Si(110) surface with all other sites capped by H, band of the rock of CH3 bonded to Si (mixed with the wag of SiH2 bonded to C and Si; Si-C stretch of CH3 bonded to Si; the lower in wavenumber of 2 such; one mode per cell) at the reacting site before the step SiH2CH3* → SiH* + CH4(g) (at two bonded surface atoms (Si-SiH2CH3 and Si-H)), simulation cell of 1.3 nm²
functional: r2SCAN+rVV10
remark: not checked against measurements
infrared band strength per cell for out-of-plane polarisation: 4.9 km/mol

(101)-oriented alpha-cristobalite SiO2 with 4.9 Q3 Si-OH surface sites per nm², band of the Si-O stretch of OH bonded to Si (mixed with the bend of OH bonded to Si; the lower in wavenumber of 2 such; one mode per cell) at the reacting site before the step O-HfCl2(OH)* + H2O → O-HfCl(OH)2* + HCl (earlier: HfCl4 binds at O-H and loses Cl as HCl, then H2O replaces the grafted group's Cl with OH, releasing HCl), simulation cell of 1.6 nm²
functional: DFT (PBEsol)
remark: not checked against measurements; rough, from few k-points
in-plane IR intensity per cell (x + y): 43 km/mol

β-Si3N4(0001) with 6.0 NH2 and 6.0 NH per nm², band of the rock of NH2 bonded to Hf and Si (mixed with the twist of NH2 bonded to Hf and Si; one mode per cell) at the reacting site before the step N-H* + N-HfCl3* → (N)2HfCl2* + HCl (earlier: HfCl4 binds at N-H and loses Cl as HCl), 1.5 nm² cell
functional: DFT (PBEsol)
remark: not checked against measurements
infrared band strength per cell for out-of-plane polarisation: 9.3 km/mol

bare Mo(110) surface, band of the C-H stretch of CH bonded to two C and Ru (5 modes per cell) at the reacting site after the step RuCp2 → Ru(C5H5)* + C5H5*, simulation cell of 1.1 nm²
functional: rev-vdW-DF2
remark: not checked against measurements; the product may have lower forms
infrared band strength per cell for out-of-plane polarisation: 1.9 km/mol

hydroxylated monoclinic HfO2(-111), with 2.3 terminal OH and 2.3 bridging OH per nm², band of the Hf-O stretch of OH bonded to Hf (mixed with the torsion of OH bonded to Hf; 3 modes per cell) at the reacting site before the step O-H* + HfI4 → O-HfI3* + HI, 1.3 nm² cell
functional: rev-vdW-DF2
remark: not checked against measurements; less sure, as it couples to atoms that were held
infrared band strength per cell for out-of-plane polarisation: 110 km/mol

amorphous InGaZnO4 with 6.9 OH per nm², band of the bend of OH bonded to In and Zn (mixed with the Ga-O stretch of O bonded to Ga and Si; the lower in wavenumber of 2 such; one mode per cell) at the reacting site after the step O-H* + O-SiH2(NEt2)* → (O)2SiH2* + HNEt2 (earlier: SiH2(NEt2)2 binds at O-H and loses NEt2 as HNEt2), 1.2 nm² cell
functional: DFT (PBEsol)
remark: not checked against measurements; one small patch, and a learned potential made the glass; the product may have lower forms; less sure, as it couples to atoms that were held
infrared band strength per cell for out-of-plane polarisation: 18 km/mol

hydroxylated α-Al2O3(1-102), with 4.1 terminal OH and 4.1 bridging OH per nm², band of the O-H stretch of hydrogen-bonded OH bonded to three Al (the 2nd highest in wavenumber of 3 such; one mode per cell) at the reacting site after the step O-H* + SiMe3(NMe2) → O-SiMe3* + HNMe2, 1.2 nm² cell
functional: DFT (PBEsol)
remark: not checked against measurements; the product may have lower forms; rough, from few k-points
in-plane IR intensity per cell (x + y): 1600 km/mol

hydroxylated hexagonal La2O3(0001), with 10.0 OH per nm², band of the bend of OH bonded to Hf and two La (the 2nd highest in wavenumber of 4 such; one mode per cell) at the reacting site after the step O-HfCl3* + H2O → O-HfCl2(OH)* + HCl (earlier: HfCl4 binds at O-H and loses Cl as HCl), 1.2 nm² cell
functional: r2SCAN+rVV10
remark: not checked against measurements; one of several forms of this termination; the product may have lower forms
infrared band strength per cell for out-of-plane polarisation: 4.8 km/mol